{"compound": "KAlSnPbO6", "space_group": "R3", "method": "PBEsol", "remark": "doubtful: the gap is so narrow that the bands may be inverted", "reciprocal of the direction-averaged inverse hole effective mass [mₑ]": 3.513}
{"compound": "chalcopyrite silver aluminum sulfide", "system": "+4.5% [110]/[001] shear strain", "method": "vdW-DF2", "reciprocal of the direction-averaged inverse hole effective mass [mₑ]": 1.428, "E(ε) − E(0) [meV atom⁻¹]": 3.657, "shearing stress (τ) [GPa]": 1.141}
{"compound": "BaSi7P10", "space_group": "P1", "method": "LMBJ", "reciprocal of the direction-averaged inverse hole effective mass [mₑ]": 1.327}
{"compound": "Sr2TeSeV4O16", "space_group": "C2/m", "system": "+1.5% axial strain in the [100] direction", "method": "PBEsol", "remark": "doubtful", "reciprocal of the direction-averaged inverse hole effective mass [mₑ]": 3.205}
{"compound": "CdGeZn2O4", "space_group": "P2/m", "method": "r2SCAN", "reciprocal of the direction-averaged inverse hole effective mass [mₑ]": 0.655, "median of the optical transition energies [eV]": 5.386}
{"compound": "CClN", "space_group": "I4mm", "system": "at p = 1.5 GPa", "method": "vdW-DF3-opt1", "reciprocal of the direction-averaged inverse hole effective mass [mₑ]": 1.274}
{"compound": "MgCdHg2S4", "space_group": "Pmm2", "method": "PBEsol", "reciprocal of the direction-averaged inverse hole effective mass [mₑ]": 0.245, "Voigt–Reuss–Hill shear modulus [GPa]": 16.59, "Hill-averaged Young's modulus [GPa]": 45.56, "Poisson's ratio νH in the Hill approximation": 0.373, "longitudinal sound velocity vl (polycrystalline) [km/s]": 3.808}
{"compound": "KLaZr2O6", "space_group": "P4/mmm", "method": "PBEsol", "remark": "doubtful", "reciprocal of the direction-averaged inverse hole effective mass [mₑ]": 1.584}
{"compound": "C6H4F4Br2N2", "space_group": "P-1", "method": "r²SCAN+D3(BJ)", "remark": "doubtful", "reciprocal of the direction-averaged inverse hole effective mass [mₑ]": 1.983}
{"compound": "arsenic triselenide", "space_group": "Pnma", "method": "r²SCAN+rVV10", "reciprocal of the direction-averaged inverse hole effective mass [mₑ]": 0.764}
{"compound": "Cd2Zn3Se5", "space_group": "I-4m2", "system": "biaxial ε∥ = +1.2%, (001) plane", "method": "r2SCAN", "reciprocal of the direction-averaged inverse hole effective mass [mₑ]": 0.274, "E(ε) − E(0) [meV atom⁻¹]": 1.382, "direction-averaged in-plane stress σip (positive for tension) [GPa]": 0.727}
{"compound": "CaIrO3-type magnesium metagermanate", "system": "biaxial ε∥ = -1%, (001) plane", "method": "optB88-vdW", "reciprocal of the direction-averaged inverse hole effective mass [mₑ]": 1.742}
{"compound": "boron subarsenide", "space_group": "R-3m", "system": "+0.75% [0001]/[11-20] shear strain", "method": "PBEsol", "remark": "doubtful", "reciprocal of the direction-averaged inverse hole effective mass [mₑ]": 0.749}
{"compound": "C6H9N3S2", "space_group": "P21", "system": "+1.5% biaxial strain in the (001) plane", "method": "LDA", "remark": "doubtful", "reciprocal of the direction-averaged inverse hole effective mass [mₑ]": 4.499}
{"compound": "carbon tetrabromide", "space_group": "C2/c", "system": "at p = 8 GPa", "method": "rVV10", "reciprocal of the direction-averaged inverse hole effective mass [mₑ]": 1.970}
{"compound": "K2AgAuS2", "space_group": "C2/m", "method": "PBEsol", "reciprocal of the direction-averaged inverse hole effective mass [mₑ]": 0.888, "Voigt–Reuss–Hill shear modulus [GPa]": 9.59, "Hill-averaged Young's modulus [GPa]": 24.45, "Poisson's ratio νH in the Hill approximation": 0.275, "longitudinal sound velocity vl (polycrystalline) [km/s]": 2.560}
{"compound": "2H-silver aluminate", "system": "+1.2% [11-20]/[1-100] shear strain", "method": "GLLB-SC", "remark": "doubtful", "reciprocal of the direction-averaged inverse hole effective mass [mₑ]": 3.764}
{"compound": "Ca2CrO3Cl", "space_group": "P4/nmm", "method": "r²SCAN+rVV10", "reciprocal of the direction-averaged inverse hole effective mass [mₑ]": 2.823, "Voigt–Reuss–Hill shear modulus [GPa]": 58.18, "Hill-averaged Young's modulus [GPa]": 142.8, "elastic stiffness constant C11 [GPa]": 228.0, "elastic stiffness constant C12 [GPa]": 68.92, "elastic stiffness constant C13 [GPa]": 46.29}
{"compound": "Pb2MgSn2Te5", "space_group": "R-3m", "method": "TPSS", "reciprocal of the direction-averaged inverse hole effective mass [mₑ]": 0.128}
{"compound": "C2N2S2Se", "space_group": "Pnma", "method": "rVV10", "reciprocal of the direction-averaged inverse hole effective mass [mₑ]": 2.270}
{"compound": "SnMgSSe", "system": "sheet, in-plane strain: +2.25%, biaxial", "method": "WC", "reciprocal of the direction-averaged inverse hole effective mass [mₑ]": 1.233, "E(ε) − E(0) [meV atom⁻¹]": 10.23, "mean in-plane 2D stress (positive = tensile) [N/m]": 1.938}
{"compound": "silane", "space_group": "C2/c", "system": "at p = 2 GPa", "method": "LDA", "reciprocal of the direction-averaged inverse hole effective mass [mₑ]": 0.723}
{"compound": "Ba2Al2O5", "space_group": "P4/mmm", "method": "r2SCAN", "remark": "doubtful", "reciprocal of the direction-averaged inverse hole effective mass [mₑ]": 1.038}
{"compound": "Al7P4As3", "space_group": "R3m", "method": "r2SCAN", "reciprocal of the direction-averaged inverse hole effective mass [mₑ]": 0.417}